compound  space group  method  result  experimental value
LaMg4O(BO3)3 (010)  No. 8  DFT-r2SCAN  surface energy per unit area 1.81 J/m2  -
YRhSn  No. 189  DFT-r2SCAN  bulk modulus 116 GPa  -
chalcopyrite MgSiAs2  I-42d  ensemble Monte Carlo (on r2SCAN's valleys corrected by HSE06)  electron drift velocity at 100 kV/cm 0.94 10⁷ cm/s  -
W7MoSe16  No. 187  r2SCAN's bands fitted to HSE06's (with spin-orbit coupling)  HSE06+SOC band gap of the bands used 1.40 eV  -
VMo5B4 (100)  No. 83  DFT-r2SCAN  surface energy per unit area 3.41 J/m2  -
NaTl3  No. 139  DFT-r2SCAN  formation enthalpy -0.10 eV per atom  -
La4P3Se  No. 65  phonons alone in r2SCAN, at 300 K  electron λ_mfp (300 K, r2SCAN, any SOC correction applied) 13.3 nm; electron-phonon resistivity ρ_e-ph at T = 300 K 22.97 μΩ·cm  -
beta-tellurium trioxide  -  G0W0 from r2SCAN  theoretical G0W0 direct quasiparticle gap 3.57 eV  -
AgSnF6  No. 2  DFT-HSE06  theoretical electronic band gap 2.90 eV  -
MnNiAs (101)  No. 62  DFT-r2SCAN  surface energy per unit area 1.04 J/m2  -
Ba3V4O13  No. 15  DFT-HSE06  formation enthalpy -2.83 eV per atom  -
Cu6SnMoS8  No. 216  DFT-r2SCAN  formation enthalpy -0.50 eV per atom  -
α-zinc phosphate  No. 15  DFT-HSE06  theoretical electronic band gap 5.52 eV  -
Zr3Co2In3 (11-20)  No. 189  DFT-r2SCAN  surface energy per unit area 1.56 J/m2  -
Ho3Sc2S7  Cm  DFT-PBEsol  atomic volume 20.3 Å³/atom  -
NaAlP2S6  Fdd2  DFT-r2SCAN  bulk modulus 23 GPa  -
HfGe2  Cmcm  the Boltzmann equation for a metal (r2SCAN, scaled by Ziman's formula, with PBEsol's spin-orbit correction)  Ziman resistivity ρ_e-ph at T = 77 K (r²SCAN plus SOC correction, if any) 4.56 μΩ·cm  -
beta-gallium oxide  No. 12  HSE06, on the structure from r2SCAN, of the electrons alone, at long wavelengths  optical birefringence from the HSE06 hybrid functional 0.036; n_HSE06 1.894  refractive index 1.84 (single crystal, at 980 nm, lower of two values)
TbTiSi  No. 129  DFT-r2SCAN  bulk modulus 93 GPa  -
BaIn2P2  No. 194  G0W0 with spin-orbit coupling  theoretical electronic band gap 0.85 eV  -
SrGeSe2  No. 26  strained cells' stresses (r2SCAN)  P-wave modulus M as provided to AMSET 74 GPa  -
Nd4Rh2Hg5 (10-1)  No. 10  DFT-r2SCAN  surface energy per unit area 0.80 J/m2  -
Pd9ZnSb2  No. 123  DFT-r2SCAN  formation enthalpy -0.39 eV per atom  -
Ag2HgSiS4 (110)  No. 121  DFT-r2SCAN  surface energy per unit area 0.39 J/m2  -